Computed values

substitutional F at the O site in amorphous InGaZnO₄ (O site originally coordinated by two Ga (1.89, 1.89 Å) and one In (2.20 Å), Fermi level at the CBM, referenced to ½F₂ and ½O₂) was studied in HSE06 hybrid DFT (remark: a learned potential made the glass; not checked against measurements; one site in one model; includes a lasting rearrangement of the glass), where its energy of formation for charge state +1 equals -1.02 eV.
Within rev-vdW-DF2, the reaction Co(iPr-dad)2* → Co(iPr-dad)* + iPr-dad* on Si-terminated CoSi2(111) precovered with 5.4 Cl per nm² (1.49 nm² cell, iPr-dad: 1,4-diisopropyl-1,4-diazabutadiene) (remark: this method missed its lab check on clean surfaces' barriers; DFT didn't follow the whole path; it binds differently on the clean surface) is found to have an ETS(covered) − ETS(clean), both relative to the gas phase of 0.77 eV.
Within harmonic transition-state theory on optB88-vdW//rev-vdW-DF2, the decomposition of N₂H₄* to NH₂NH* + H* over Mo(321) in the presence of coadsorbed cyclopentadienyl (Cp) at 2.4 nm⁻² (in-plane cell area 1.67 nm²) (remark: the same calculation in rev-vdW-DF2 missed its lab check on clean surfaces' barriers; the layer has a lower arrangement that the search missed) is found to have a lg(k_fwd/s⁻¹) at 200 °C of 9.8, a lg(k_fwd/s⁻¹) at 300 °C of 10.4, a lg(k_fwd/s⁻¹) at 400 °C of 10.8 and a log10 of the reverse reaction rate per site in s⁻¹ at unit coverages and 300 °C of 2.3.
A Ga atom (bonded to 4 O; 3.61 Å from the defect) at an O vacancy holding one H (charge -1; as H on metal; the missing O was bonded to 1 In and 3 Zn; nearest metals Zn at 1.7 Å, In at 1.8 Å, Zn at 2.2 Å, Zn at 2.5 Å and Zn at 3.5 Å) in amorphous In-Ga-Zn oxide (In:Ga:Zn = 1:1:2) was studied in LAK on r²SCAN geometries (remark: such values missed their lab check; a learned potential made the glass; it may ionize in a larger cell; metals trap two of the electrons, and in HSE06 such forms are almost never as stable as charge +1), where its C_Q (e²qQ/h) of ⁷¹Ga equals -16.4 MHz.
Ta-site Au in titanium tantalum nitride (TiTaN₂) [I4₁/amd, No. 141] (ordered alloy) was studied in PBEsol on r²SCAN geometries (remark: not checked against measurements), where its Au impurity formation energy, referenced to bulk Au and bulk Ta equals 6.26 eV.
An O atom (bonded to 3 Ga; 3.38 Å from the defect) at interstitial H (charge -1; as a hydroxyl; nearest metals Ga at 2.3 Å, Ga at 2.3 Å, Zn at 3.0 Å, Ga at 3.0 Å and Ga at 3.1 Å) in a-GaZnO (Ga:Zn = 5:1) was studied in r2SCAN meta-GGA (remark: such values missed their lab check; a learned potential made the glass; the structure isn't a minimum in HSE06; metals trap two of the electrons), where its ¹⁷O quadrupole coupling constant (C_Q) equals 5.67 MHz and its asymmetry ηQ of the quadrupole coupling tensor equals 0.63.
Within ωB97X-V, an intermediate species in the vapor-phase ligand exchange of WO(CH₃)₂F₂ with Al(CH₃)₃ producing WO(CH₃)₃F and Al(CH₃)₂F (spin singlet, original and newly formed bonds coexisting) is found to have an aluminum–fluorine distance for the bond that the reaction forms of 1.76 Å and an Al–F Mayer BO (bond made in the reaction) of 0.69.
The N–vacancy complex (Nᵢ–v(Al)) in Al-Nb compound Al₃Nb [I4/mmm, No. 139] (Al(2b) vacancy in the D0₂₂ phase) was studied in RPBE + defect scattering theory (remark: not checked against measurements; only the initial slope, as a whole at.% may add far less; may not be converged with the cell's size), where its Δρ0,avg/c in the dilute limit equals 46.2 μΩ cm per at.%.
Within PBE0-D3(BJ)/SMD//B3LYP-D4, Ge-H cleavage, GeH₂(GeH₃)-H cluster for Ge, OH⁻ with N(CH₃)₄⁺, aqueous (3 more waters included explicitly, 1 mol dm⁻³ etchant with its components already associated, proceeds directly with no adduct) (remark: this method missed its lab check; rough, as its top isn't a saddle; ωB97M-V's barriers for Ge and SiGe are far above those from measured etch rates) is found to have an activation free energy at 25 °C (largest rise from the reactants or any earlier minimum) of 113.5 kJ mol⁻¹ and a per-bond log10 TST rate (rate in s⁻¹) for 1 M preassociated etchant at T = 25 °C of -7.1.
Within HSE06-D3(BJ)//r²SCAN+rVV10, the ligand transfer F* + Ga(NMe2)3 → NMe2* + GaF(NMe2)2, which hands NMe2 to a top In atom (originally bonded to 3 O and 3 F) on fluorinated (111) surface of cubic bixbyite In₂O₃, 3.4 F atoms/nm² (surface area of 1.78 nm² per cell) (remark: r2SCAN+rVV10 missed its lab check on barriers; a higher saddle may lie on the way; the reagent may bind far more strongly at the surface's O) is found to have an intrinsic activation energy (relative to the adsorbed reactant) of 2.25 eV.
The recoil ejection of OH from the surface of 2×1-reconstructed Si₀.₅Ge₀.₅(100) with one H on each dimer atom, modified by adding O at 13.1 per nm² (OH with 1 O-Si bond to the surface given 7.268 eV of translational energy straight out along the normal, its O starting 0.26 Å under the highest atom, single run in a 1.22 nm² cell at 0 K) was studied in r²SCAN molecular dynamics, where its local moment μ(OH) (within atomic spheres, t = 6.23 fs) equals 0.00 μB, its local moment μ(OH) (within atomic spheres, t = 13.83 fs) equals 0.00 μB, its local moment μ(OH) (within atomic spheres, t = 22.8 fs) equals 0.47 μB, its local moment μ(OH) (within atomic spheres, t = 34.8 fs) equals 0.63 μB, its local moment μ(OH) (within atomic spheres, t = 49.8 fs) equals 0.67 μB and its local moment μ(OH) (within atomic spheres, t = 66.3 fs) equals 0.67 μB.
An O atom (bonded to 4 In; 3.56 Å from the defect) at interstitial H (charge -1; as a hydroxyl; nearest metals In at 2.4 Å, In at 2.7 Å, In at 2.8 Å, Ga at 2.9 Å and In at 3.4 Å) in a-In–Ga–Zn–O with cation ratio In:Ga:Zn = 10:1:1 was studied in LAK on r²SCAN geometries (remark: such values missed their lab check; a learned potential made the glass; the structure isn't a minimum in HSE06; it may ionize in a larger cell; metals trap two of the electrons, and in HSE06 such forms are almost never as stable as charge +1; includes a lasting rearrangement of the glass), where its ¹⁷O quadrupole coupling constant (C_Q) equals 1.87 MHz.
Within binary-encounter-Bethe (BEB) theory on G0W0 levels//ωB97X-D3(BJ), gaseous PtO(OH) (name: hydroxooxoplatinum) (remark: not checked against measurements) is found to have a total electron-impact ionization cross section at 100 eV of 9.37 Å², a total electron-impact ionization cross section at 200 eV of 7.92 Å², a total electron-impact ionization cross section at 500 eV of 4.92 Å² and a total electron-impact ionization cross section at 1000 eV of 3.05 Å².
An O atom (bonded to 1 In and 3 Zn at 1.94 to 2.11 Å) in amorphous In-Zn oxide (In:Zn = 1:3) (defect-free, quenched sample 6) was studied in r²SCAN with semicore states (remark: such values missed their lab check; a learned potential made the glass), where its ¹⁷O quadrupole coupling constant (C_Q) equals 2.06 MHz.
a single palladium adatom at an A-type step, with its square microfacet, on Pt(111) was studied in RPBE, where its adsorption energy difference between the foot of the step and the terrace (step minus terrace, negative if the step is favored) equals -0.623 eV.
self-trapped holes (a peroxide at charge +2) in amorphous In-Ga-Zn oxide (In:Ga:Zn = 2:3:1) (VBM-site average) was studied in HSE06 hybrid DFT (remark: a learned potential made the glass; not checked against measurements, and a related check on crystals missed), where its charge-state transition level (2+/0) referenced to the VBM equals 0.98 eV.